Computed values

r2SCAN+U+rVV10 predicts that AuFe$_2$TlCl$_8$ (space group P$\bar{1}$, #2) has a hole effective mass m$_h$* at 20° from the b* axis of 7.7 m₀, a hole mass m$_h$ at 8 degrees from [101] of 14 m₀ and a hole mass m$_h$ at 25 degrees from [10$\bar{1}$] of 28 m₀.